- pristine monoclinic HfO2(-111), one impact of a neutral 25 eV N atom, incident along the normal, aimed at a point 0.1 Å from the highest Hf atom, on a line that passes 1.69 Å from O at the top and 0.10 Å from Hf 0.9 Å below the top, slab at 0 K, at the moment of the greatest force on the projectile: r²SCAN (remark: not checked against measurements; one trajectory, not a mean) potential energy (relative to the slab at rest and the projectile far away) 23.01 eV
- (10-10) α-quartz SiO2 bearing 7.6 vicinal OH groups per nm², etch step (*O)2Si(OH)2 + H2O(g) + H2O(g) → (*O)Si(OH)3 + *OH + H2O(g) (H2O breaking the Si-O back bond, with a second H2O as the proton's relay; once the site has reacted with 1 H2O), 1.31 nm² cell: RPBE//r2SCAN+rVV10 (remark: not checked against measurements) co-adsorption energy of both molecules before reaction (negative if bound) -0.59 eV, reaction energy (from the separated reactants to the separated products) 0.57 eV, reaction energy (from the separated reactants to the separated products, at the best site found) 0.09 eV, reaction energy (from the separated reactants to the adsorbed products, before desorption) 0.55 eV
- first transition state in the aqueous cleavage of the In-N bond of In(NH2)2(NH3)-NHIn(NH2)2(NH3) (a cluster model of InN) by H2O2 (keeping its O-O bond), 3 further explicit waters, etchant at 1 mol/L, a path on which the metal first binds the new group; at this point: In-O forms: B3LYP-D4/C-PCM In-N distance (bond to the leaving group) 2.174 Å, magnitude of the imaginary frequency 99 cm-1, In-O distance (forming bond) 2.876 Å, angle between the forming bond and the bond to the leaving group 76 degrees
- θ-Al2O3 [C2/m], Mg on Al's site, on the Al site with 6 O neighbours at a mean 1.93 Å, net spin 2 μB at charge +1 and 1 μB at charge 0: DD-r2SCAN (remark: such values missed their lab check) vertical emission energy if radiative (electron capture at charge +1) 5.64 eV, vertical photoionization energy (hole release from charge +1) 3.02 eV
- reaction H2O2* → 2 OH* on Ir(111) precovered with 2.5 Me-amd per nm², 1.61 nm² cell, Me-amd: N,N'-dimethylacetamidinate: harmonic transition-state theory on RPBE//rev-vdW-DF2 log10 of the forward rate constant in s⁻¹ (200 °C) 8.4, log10 of the forward rate constant in s⁻¹ (300 °C) 9.0, log10 of the forward rate constant in s⁻¹ (400 °C) 9.5, log10 of the backward rate constant in s⁻¹ (300 °C, per site at unit coverages) -8.1
- second transition state in the aqueous cleavage of the Si-N bond of Si(NH2)2(OH)-N(SiH3)2 (a cluster model of silicon nitride) by two HF, 3 further explicit waters, etchant at 1 mol/L, its parts already together, associative path; at this point: 2 H transfers: ωB97M-V/SMD//B3LYP-D4 Si-N Wiberg bond order (bond to the leaving group) 0.74, intrinsic atomic orbital charge on the central Si 1.82 e, intrinsic atomic orbital charge on the leaving N -1.33 e
- cubic diamond (carbon), Co_C center, charge -2, 3 unpaired electrons, no free-carrier scattering, 1e20 defects/cm³: r2SCAN + T-matrix and Boltzmann transport (remark: this method missed its lab check on dopants that give free carriers; leaves out scattering by the defect's spin or reorientation) reduction of the lattice thermal conductivity at 300 K 76 %, added thermal resistivity at 300 K 1.3 m K/kW
- wurtzite zinc oxide [P6_3mc, no. 186], P_O center, net spin 0 μB at charge +7 and 1 μB at charge +6: HISS (remark: it has rearranged away from the named sites; the same atoms are lower as another defect; an unsure charge correction; this method missed its lab check) transition level above valence band (+7/+6) 1.05 eV, transition level below conduction band (+7/+6) 2.41 eV
- a-InGaZnO (In:Ga:Zn = 1:2:1), O atom (neighbours Ga at 1.81 Å (which has 4 O), Zn at 2.01 Å (4 O), Zn at 2.06 Å (5 O), In at 2.24 Å (7 O)), defect-free, quenched sample 5: HSE06 ΔSCF on r2SCAN geometries (remark: not checked against measurements; a learned potential made the glass) core-level O 1s binding-energy shift (relative to its element's mean in the defect-free film) -0.54 eV
- Al3InP4 [P-43m, no. 215], Zr_Al center, an ordered alloy: r²SCAN unpaired electrons (charge +1) 0.0, unpaired electrons (charge 0) 1
- P_Si + H near the SiO2/Si(001) interface, 2.7 Å into the Si from interface 1: HSE (remark: one site in one model) net spin moment (charge state 0) 0.00 μB
- ZB indium phosphide, B_In-H_i, charge +1, C3v symmetry, local vibrational mode: the 4th highest of 10: r²SCAN share of the mode's kinetic energy (on the defect's B) 0.79, share of the mode's kinetic energy (on a P 1.97 Å from the defect's B, the highest in share of 3 such) 0.07, share of the mode's kinetic energy (on a P 1.97 Å from the defect's B, the 2nd highest in share of 3 such) 0.07, share of the mode's kinetic energy (on a P 1.97 Å from the defect's B, the 3rd highest in share of 3 such) 0.07, angle of the motion from a ⟨111⟩ direction (for the defect's B) 0 degrees